| Crystal | Symmetry | System | Method | Remark | Substitution energy [eV] |
|---|---|---|---|---|---|
| Rb2MnCl4 | I4/mmm | bromine substitutional on chlorine (next to 1 Mn), site fraction 1/16 | GGA-PBEsol | - | 0.30 |
| Ti5Al2C3 | R-3m | palladium substitutional on aluminum, site fraction 1/8 | MACE-MPA-0 (machine-learned potential) | - | -0.13 |
| WMoAl2N4 | P3m1 | P substituting for N (next to 4 Al), 1 in 16 | HSE06 | - | 5.04 |
| perovskite YTiO3 | Pnma | Sc substituting for Y, 1 in 8 | r²SCAN | - | 0.66 |
| Co4AgAl5 | P4/mmm | gold substitutional on silver, site fraction 1/4 | GGA-PBEsol | - | -0.49 |
| ScPdIn2 | C2/m | tin substitutional on indium (12-fold site), site fraction 1/16 | SOGGA | doubtful: it includes the strain energy of another functional's geometry | -0.21 |
| 1T-NbTe2 | P-3m1 | Zr substituting for Nb, 1 in 9 | r2SCAN+D3(BJ) | - | -1.49 |
| Sr5InGa5 | P-6m2 | La substituting for Sr (5-fold site), 1 in 15 | SevenNet-l3i5 (machine-learned potential) | - | -0.30 |
| 4Hb-TaS2 | - | calcium substitutional on tantalum (site 1 of 2), site fraction 1/12 | r2SCAN+D3(BJ) | - | 0.11 |
| Zr5Pb3Sn | P63/mcm | In substituting for Sn, 1 in 4 | LAK | doubtful: it includes the strain energy of another functional's geometry | 0.28 |
| GaAl3N2As2 | P3m1 | Te substituting for As (next to 4 Al), 1 in 8 | r²SCAN | - | 1.08 |
| rutile-type RuO2 | - | selenium substitutional on oxygen, site fraction 1/16 | MACE-MPA-0 (machine-learned potential) | - | 3.04 |
| ordered Ga0.875Al0.125P0.5As0.5 | P3m1 | silicon substitutional on arsenic (site 4 of 4), site fraction 1/12 | LDA | doubtful: it includes the strain energy of another functional's geometry | 1.33 |
| Te | Pm-3m | substitutional antimony, site fraction 1/64 | r2SCAN+rVV10 | doubtful | -0.11 |
| BaCuAs | I41md | sulfur substitutional on arsenic, site fraction 1/10 | r²SCAN | - | -0.57 |
| ordered Cd0.75Zn0.25S0.5Te0.5 | Pm | iodine substitutional on sulfur (next to 4 Cd), site fraction 1/8 | LDA | doubtful: it includes the strain energy of another functional's geometry | 1.23 |
| tetragonal AgGaS2 | - | mercury substitutional on silver, site fraction 1/8 | r²SCAN | - | 1.40 |
| Ga3AlAs4 | Pmm2 | Ge substituting for Ga (site 2 of 2), 1 in 12 | GGA-PBEsol | doubtful | 1.37 |
| Nb3Ni5Sb5 | P1 | titanium substitutional on niobium (site 1 of 2), site fraction 1/6 | HSE06 | - | -0.25 |
| Ca4Ni | R-3m | Co substituting for Ni, 1 in 7 | r²SCAN | - | 1.23 |
| VRh3 | Pm-3m | W substituting for V, 1 in 8 | PET-OMAD-S (machine-learned potential) | - | 0.50 |
| YCu3Se3 | R-3 | Mg substituting for Cu, 1 in 12 | PET-OMat-S (machine-learned potential) | - | -0.79 |
| ordered ZnS0.5Se0.25Te0.25 | P3m1 | iodine substitutional on tellurium (site 1 of 2), site fraction 1/8 | HSE06 | doubtful: it includes the strain energy of another functional's geometry | 1.43 |
| WTiO4 | Pmc21 | nitrogen substitutional on oxygen (next to 2 W), site fraction 1/16 | GGA-PBEsol | - | 1.59 |
| CrPd3Au2 | P2/m | Fe substituting for Cr, 1 in 4 | r²SCAN | doubtful: it includes the strain energy of another functional's geometry | 0.34 |
| enargite-type Cu3PSe4 | - | silver substitutional on copper (site 1 of 2), site fraction 1/12 | HSE06 | doubtful: it includes the strain energy of another functional's geometry | 0.20 |
| SrRuSn3 | I4mm | gallium substitutional on tin (6-fold site), site fraction 1/15 | r2SCAN+rVV10+SOC | doubtful: it includes the strain energy of another functional's geometry | 0.06 |
| Cu2HgSiSeTe3 | Cm | indium substitutional on mercury, site fraction 1/4 | optPBE-vdW | doubtful: it includes the strain energy of another functional's geometry | -0.16 |
| CdI2-type HfTe2 | - | germanium substitutional on tellurium, site fraction 1/18 | HSE06+D3(BJ) | doubtful: it includes the strain energy of another functional's geometry | 2.75 |
| Nb2CN | P-6m2 | arsenic substitutional on nitrogen (site 2 of 2), site fraction 1/12 | OFR2 | doubtful: it includes the strain energy of another functional's geometry | 4.53 |
| ordered Mg0.125Zn0.875S0.625Se0.375 | P3m1 | tellurium substitutional on sulfur (site 5 of 5), site fraction 1/15 | r2SCAN+rVV10 | doubtful: it includes the strain energy of another functional's geometry | 1.24 |
| pyrite-type GeN2 | Pa-3 | cadmium substitutional on germanium, site fraction 1/8 | GGA-PBEsol | - | 3.58 |